r2SCAN meta-GGA gives ordered Mo0.5W0.5Fe4 [Cmmm] a net magnetic moment of 1.84 μB per atom.